[r2SCAN-D4//ωB97X-D3(BJ)] gas-phase ion-pair formation e⁻ + SnMe(NMe2)2 → SnMe(NMe2)⁻ + NMe2⁺ (rearranged) + e⁻ (remark: not checked against measurements): thermodynamic energy threshold E_thr at 0 K = 6.47 eV
[CCSD(T)//ωB97X-D3(BJ)] the gas-phase dissociative electron attachment e⁻ + ZrF3(NMe2) → ZrF2(NMe2)⁻ + F (remark: not checked against measurements): thermodynamic energy threshold E_thr at 0 K = 5.97 eV
[ωB97M-V//ωB97X-D3(BJ)] gas-phase ion-pair formation e⁻ + LaH(NEtMe)2 → La(NEtMe)2⁺ (rearranged) + H⁻ + e⁻ (remark: not checked against measurements): thermodynamic energy threshold E_thr at 0 K = 6.64 eV
[CCSD(T)//ωB97X-D3(BJ)] gas-phase dissociative ionization e⁻ + GeH2(NMe2)2 → GeH2(NMe2)⁺ + NMe2 + 2 e⁻ (remark: not checked against measurements): thermodynamic energy threshold E_thr at 0 K = 9.48 eV
[r2SCAN-D4//ωB97X-D3(BJ)] gas-phase ion-pair formation e⁻ + CoH(iPr-amd) → Co(iPr-amd)⁺ + H⁻ + e⁻, iPr-amd: N,N'-diisopropylacetamidinato (remark: not checked against measurements): thermodynamic energy threshold E_thr at 0 K = 8.08 eV
[r2SCAN-D4//ωB97X-D3(BJ)] gas-phase dissociative electron attachment e⁻ + Co(MeCp)(C4H6) → Co(MeCp)⁻ + 1,3-C4H6, ligand: butadiene (remark: not checked against measurements): thermodynamic energy threshold E_thr at 0 K = 2.27 eV
[CCSD(T)//ωB97X-D3(BJ)] the gas-phase dissociative electron attachment e⁻ + CoCp(N2) → Co(N2) + Cp⁻ (remark: not checked against measurements; some of this molecule's thresholds have a large triples correction; a ground state's spin is unsure): thermodynamic energy threshold E_thr at 0 K = 2.34 eV
[PBE0-D3(BJ)//ωB97X-D3(BJ)] the gas-phase dissociative electron attachment e⁻ + AlMe2(NC4H8) → AlMe(NC4H8)⁻ + CH3, ligand: pyrrolidino (remark: not checked against measurements): thermodynamic energy threshold E_thr at 0 K = 2.50 eV
[CCSD(T)//ωB97X-D3(BJ)] gas-phase dissociative electron attachment e⁻ + Ni(NMe2)2 → Ni(NMe2)⁻ + NMe2 (remark: not checked against measurements; a ground state's spin is unsure): thermodynamic energy threshold E_thr at 0 K = 2.19 eV
[ωB97M-V//ωB97X-D3(BJ)] the gas-phase ion-pair formation e⁻ + PMe2(tBu) → PMe(tBu)⁺ + CH3⁻ + e⁻ (remark: not checked against measurements): thermodynamic energy threshold E_thr at 0 K = 10.28 eV
[CCSD(T)//ωB97X-D3(BJ)] gas-phase dissociative electron attachment e⁻ + SiCl(NMe2)2 → Si(NMe2)2 + Cl⁻ (remark: not checked against measurements): thermodynamic energy threshold E_thr at 0 K = -0.69 eV
[r2SCAN-D4//ωB97X-D3(BJ)] gas-phase dissociative ionization e⁻ + SbH(iPr)2 → SbH(iPr)⁺ (rearranged) + iPr + 2 e⁻ (remark: not checked against measurements): thermodynamic energy threshold E_thr at 0 K = 9.56 eV